formula & theory & remark & result \\
\hline
pseudomorphic Ir film on monolayer WSe$_2$ & DFT (PBEsol) & the same calculation in r2SCAN+rVV10 missed its lab check on wetting & energy per atom to add monolayer 1 from the unstrained bulk metal (negative if it wets) 3.87 eV; energy per atom to add monolayer 2 from the unstrained bulk metal 0.69 eV; energy per atom to add monolayer 3 from the unstrained bulk metal 0.88 eV; change in surface energy from the first monolayer, against the bulk metal 6.69 J/m²; binding energy per atom of the first monolayer against free atoms (positive if bound) 4.51 eV \\
pseudomorphic Pt/Au(111) & r2SCAN+rVV10 & this method missed its lab check on wetting & energy per atom to add monolayer 1 from the unstrained bulk metal (negative if it wets) 0.46 eV; energy per atom to add monolayer 2 from the unstrained bulk metal 0.24 eV; energy per atom to add monolayer 3 from the unstrained bulk metal 0.00 eV; change in surface energy from the first monolayer, against the bulk metal 1.02 J/m²; binding energy per atom of the first monolayer against free atoms (positive if bound) 5.65 eV; energy per atom to bury the first monolayer under the substrate's top layer -0.31 eV \\
pseudomorphic Co/Cu(111) & r2SCAN+rVV10 & this method missed its lab check on wetting; the reference is hcp Co, though this method puts fcc lower & energy per atom to add monolayer 1 from the unstrained bulk metal (negative if it wets) 0.45 eV; energy per atom to add monolayer 2 from the unstrained bulk metal -0.10 eV; energy per atom to add monolayer 3 from the unstrained bulk metal 0.05 eV; change in surface energy from the first monolayer, against the bulk metal 1.33 J/m² \\
pseudomorphic Re on Mo(100) & rev-vdW-DF2 & the same calculation in r2SCAN+rVV10 missed its lab check on wetting & energy per atom to add monolayer 1 from the unstrained bulk metal (negative if it wets) 0.09 eV; energy per atom to add monolayer 2 from the unstrained bulk metal 0.25 eV; energy per atom to add monolayer 3 from the unstrained bulk metal 0.33 eV; change in surface energy from the first monolayer, against the bulk metal 0.15 J/m²; binding energy per atom of the first monolayer against free atoms (positive if bound) 7.99 eV; energy per atom to bury the first monolayer under the substrate's top layer -0.09 eV \\
pseudomorphic Re/Rh(110) & rev-vdW-DF2 & the same calculation in r2SCAN+rVV10 missed its lab check on wetting & energy per atom to add monolayer 1 from the unstrained bulk metal (negative if it wets) 0.47 eV; energy per atom to add monolayer 2 from the unstrained bulk metal 0.04 eV; energy per atom to add monolayer 3 from the unstrained bulk metal -0.01 eV; change in surface energy from the first monolayer, against the bulk metal 0.74 J/m²; binding energy per atom of the first monolayer against free atoms (positive if bound) 7.61 eV; energy per atom to bury the first monolayer under the substrate's top layer -0.83 eV \\
platinum film strained to the in-plane lattice constant of bare TiN(100) & rev-vdW-DF2 & the same calculation in r2SCAN+rVV10 missed its lab check on wetting & energy per atom to add monolayer 1 from the unstrained bulk metal (negative if it wets) 0.76 eV; energy per atom to add monolayer 2 from the unstrained bulk metal 0.20 eV; energy per atom to add monolayer 3 from the unstrained bulk metal 0.14 eV; change in surface energy from the first monolayer, against the bulk metal 1.36 J/m² \\
pseudomorphic Co on Zn(0001) & DFT (PBEsol) & the same calculation in r2SCAN+rVV10 missed its lab check on wetting & energy per atom to add monolayer 1 from the unstrained bulk metal (negative if it wets) 0.96 eV; energy per atom to add monolayer 2 from the unstrained bulk metal -0.10 eV; energy per atom to add monolayer 3 from the unstrained bulk metal 0.18 eV; change in surface energy from the first monolayer, against the bulk metal 2.64 J/m²; binding energy per atom of the first monolayer against free atoms (positive if bound) 4.86 eV; energy per atom to bury the first monolayer under the substrate's top layer -0.76 eV \\
pseudomorphic Rh on Zn(0001) & RPBE & the same calculation in r2SCAN+rVV10 missed its lab check on wetting & energy per atom to add monolayer 1 from the unstrained bulk metal (negative if it wets) 0.37 eV; energy per atom to add monolayer 2 from the unstrained bulk metal 0.19 eV; energy per atom to add monolayer 3 from the unstrained bulk metal -0.04 eV; change in surface energy from the first monolayer, against the bulk metal 0.96 J/m²; binding energy per atom of the first monolayer against free atoms (positive if bound) 4.62 eV; energy per atom to bury the first monolayer under the substrate's top layer -0.66 eV \\
palladium film strained to the in-plane lattice constant of bare TiN(100) & r2SCAN+rVV10 & this method missed its lab check on wetting; this method wrongly makes the bulk metal magnetic & energy per atom to add monolayer 1 from the unstrained bulk metal (negative if it wets) 0.75 eV; energy per atom to add monolayer 2 from the unstrained bulk metal -0.11 eV; energy per atom to add monolayer 3 from the unstrained bulk metal 0.15 eV; change in surface energy from the first monolayer, against the bulk metal 1.35 J/m² \\
pseudomorphic Cu/Ag(111) & rev-vdW-DF2 & the same calculation in r2SCAN+rVV10 missed its lab check on wetting & energy per atom to add monolayer 1 from the unstrained bulk metal (negative if it wets) 0.49 eV; energy per atom to add monolayer 2 from the unstrained bulk metal 0.19 eV; energy per atom to add monolayer 3 from the unstrained bulk metal 0.19 eV; change in surface energy from the first monolayer, against the bulk metal 1.07 J/m²; binding energy per atom of the first monolayer against free atoms (positive if bound) 3.11 eV; energy per atom to bury the first monolayer under the substrate's top layer -0.24 eV \\
pseudomorphic copper on a bare TiN (111) surface terminated by titanium & rev-vdW-DF2 & the same calculation in r2SCAN+rVV10 missed its lab check on wetting; the slab's magnetism may be an artefact & energy per atom to add monolayer 1 from the unstrained bulk metal (negative if it wets) -0.28 eV; energy per atom to add monolayer 2 from the unstrained bulk metal 0.29 eV; energy per atom to add monolayer 3 from the unstrained bulk metal 0.31 eV; change in surface energy from the first monolayer, against the bulk metal -0.59 J/m²; binding energy per atom of the first monolayer against free atoms (positive if bound) 3.88 eV \\
pseudomorphic Pd/Re(0001) & r2SCAN+rVV10 & this method missed its lab check on wetting; this method wrongly makes the bulk metal magnetic & energy per atom to add monolayer 1 from the unstrained bulk metal (negative if it wets) -0.57 eV; energy per atom to add monolayer 2 from the unstrained bulk metal -0.13 eV; energy per atom to add monolayer 3 from the unstrained bulk metal 0.11 eV; change in surface energy from the first monolayer, against the bulk metal -1.39 J/m² \\
pseudomorphic Ag/Pt(111) & rev-vdW-DF2 & the same calculation in r2SCAN+rVV10 missed its lab check on wetting & energy per atom to add monolayer 1 from the unstrained bulk metal (negative if it wets) -0.31 eV; energy per atom to add monolayer 2 from the unstrained bulk metal -0.03 eV; energy per atom to add monolayer 3 from the unstrained bulk metal 0.04 eV; change in surface energy from the first monolayer, against the bulk metal -0.74 J/m²; binding energy per atom of the first monolayer against free atoms (positive if bound) 3.08 eV; energy per atom to bury the first monolayer under the substrate's top layer 0.12 eV \\
coherent Hf film on TiN(111) whose next N plane is entirely O & RPBE & the same calculation in r2SCAN+rVV10 missed its lab check on wetting; an idealized termination & energy per atom to add monolayer 1 from the unstrained bulk metal (negative if it wets) 0.83 eV; energy per atom to add monolayer 2 from the unstrained bulk metal 0.05 eV; energy per atom to add monolayer 3 from the unstrained bulk metal 0.23 eV; change in surface energy from the first monolayer, against the bulk metal 1.72 J/m²; binding energy per atom of the first monolayer against free atoms (positive if bound) 5.07 eV \\
pseudomorphic Mo film on monolayer WS$_2$ & r2SCAN+rVV10 & this method missed its lab check on wetting & energy per atom to add monolayer 1 from the unstrained bulk metal (negative if it wets) 2.87 eV; energy per atom to add monolayer 2 from the unstrained bulk metal -0.20 eV; energy per atom to add monolayer 3 from the unstrained bulk metal 0.83 eV; change in surface energy from the first monolayer, against the bulk metal 5.29 J/m²; binding energy per atom of the first monolayer against free atoms (positive if bound) 3.12 eV \\
pseudomorphic Al/Pd(111) & DFT (PBEsol) & the same calculation in r2SCAN+rVV10 missed its lab check on wetting & energy per atom to add monolayer 1 from the unstrained bulk metal (negative if it wets) -1.06 eV; energy per atom to add monolayer 2 from the unstrained bulk metal -0.12 eV; energy per atom to add monolayer 3 from the unstrained bulk metal 0.08 eV; change in surface energy from the first monolayer, against the bulk metal -2.61 J/m²; binding energy per atom of the first monolayer against free atoms (positive if bound) 4.87 eV; energy per atom to bury the first monolayer under the substrate's top layer -0.84 eV \\
pseudomorphic W/Al(110) & DFT (PBEsol) & the same calculation in r2SCAN+rVV10 missed its lab check on wetting & energy per atom to add monolayer 1 from the unstrained bulk metal (negative if it wets) 1.90 eV; energy per atom to add monolayer 2 from the unstrained bulk metal 0.17 eV; energy per atom to add monolayer 3 from the unstrained bulk metal 0.34 eV; change in surface energy from the first monolayer, against the bulk metal 2.67 J/m²; binding energy per atom of the first monolayer against free atoms (positive if bound) 7.24 eV; energy per atom to bury the first monolayer under the substrate's top layer -1.72 eV \\
epitaxial W film lattice-matched in plane to bare Ta-terminated θ-TaN(0001) & DFT (PBEsol) & the same calculation in r2SCAN+rVV10 missed its lab check on wetting & energy per atom to add monolayer 1 from the unstrained bulk metal (negative if it wets) 0.41 eV; energy per atom to add monolayer 2 from the unstrained bulk metal 0.21 eV; energy per atom to add monolayer 3 from the unstrained bulk metal 0.38 eV; change in surface energy from the first monolayer, against the bulk metal 0.88 J/m²; binding energy per atom of the first monolayer against free atoms (positive if bound) 8.74 eV \\
pseudomorphic Cu/Ni(100) & RPBE & the same calculation in r2SCAN+rVV10 missed its lab check on wetting & energy per atom to add monolayer 1 from the unstrained bulk metal (negative if it wets) -0.23 eV; energy per atom to add monolayer 2 from the unstrained bulk metal 0.01 eV; energy per atom to add monolayer 3 from the unstrained bulk metal 0.00 eV; change in surface energy from the first monolayer, against the bulk metal -0.58 J/m²; binding energy per atom of the first monolayer against free atoms (positive if bound) 3.27 eV; energy per atom to bury the first monolayer under the substrate's top layer 0.40 eV \\
pseudomorphic Al on Hf(0001) & rev-vdW-DF2 & the same calculation in r2SCAN+rVV10 missed its lab check on wetting & energy per atom to add monolayer 1 from the unstrained bulk metal (negative if it wets) -0.55 eV; energy per atom to add monolayer 2 from the unstrained bulk metal 0.04 eV; energy per atom to add monolayer 3 from the unstrained bulk metal 0.02 eV; change in surface energy from the first monolayer, against the bulk metal -1.01 J/m²; binding energy per atom of the first monolayer against free atoms (positive if bound) 3.90 eV; energy per atom to bury the first monolayer under the substrate's top layer 0.31 eV \\
pseudomorphic Ru/Cu(110) & rev-vdW-DF2 & the same calculation in r2SCAN+rVV10 missed its lab check on wetting & energy per atom to add monolayer 1 from the unstrained bulk metal (negative if it wets) 1.48 eV; energy per atom to add monolayer 2 from the unstrained bulk metal -0.14 eV; energy per atom to add monolayer 3 from the unstrained bulk metal 0.51 eV; change in surface energy from the first monolayer, against the bulk metal 2.58 J/m²; binding energy per atom of the first monolayer against free atoms (positive if bound) 5.68 eV; energy per atom to bury the first monolayer under the substrate's top layer -0.61 eV \\
pseudomorphic Ru on Au(110) & rev-vdW-DF2 & the same calculation in r2SCAN+rVV10 missed its lab check on wetting & energy per atom to add monolayer 1 from the unstrained bulk metal (negative if it wets) 2.15 eV; energy per atom to add monolayer 2 from the unstrained bulk metal 0.45 eV; change in surface energy from the first monolayer, against the bulk metal 2.85 J/m²; binding energy per atom of the first monolayer against free atoms (positive if bound) 5.01 eV; energy per atom to bury the first monolayer under the substrate's top layer -0.56 eV \\
pseudomorphic Cu/Rh(100) & r2SCAN+rVV10 & this method missed its lab check on wetting & energy per atom to add monolayer 1 from the unstrained bulk metal (negative if it wets) -0.33 eV; energy per atom to add monolayer 2 from the unstrained bulk metal 0.01 eV; energy per atom to add monolayer 3 from the unstrained bulk metal 0.00 eV; change in surface energy from the first monolayer, against the bulk metal -0.73 J/m²; binding energy per atom of the first monolayer against free atoms (positive if bound) 4.46 eV; energy per atom to bury the first monolayer under the substrate's top layer 0.56 eV \\
pseudomorphic Al on TiN(111), with a full layer of O in the places of the next N & RPBE & the same calculation in r2SCAN+rVV10 missed its lab check on wetting; an idealized termination & energy per atom to add monolayer 1 from the unstrained bulk metal (negative if it wets) 0.05 eV; energy per atom to add monolayer 2 from the unstrained bulk metal 0.23 eV; energy per atom to add monolayer 3 from the unstrained bulk metal -0.02 eV; change in surface energy from the first monolayer, against the bulk metal 0.11 J/m²; binding energy per atom of the first monolayer against free atoms (positive if bound) 3.11 eV \\